Simulation summary

disodium selenide (P63/mmc), at 0.5 GPa
functional: MACE-MPA-0+D3(BJ) (machine-learned potential)
elastic tensor component C44: 22.73 GPa
isotropic Poisson ratio (VRH): 0.304

Al9CuAgIr (P4mm)
functional: MACE-MPA-0 (machine-learned potential)
elastic tensor component C44: 10.02 GPa
isotropic Poisson ratio (VRH): 0.421
aggregate compressional wave velocity V_P: 4.799 km/s
aggregate shear-wave velocity V_S: 1.772 km/s
Debye temperature Θ_D from the average sound velocity: 241.6 K